Computed values

calcium magnesium germanide (CaMgGe) (space group #216), (110) face, 19.2 Å thick film by WC → electron affinity 2.46 eV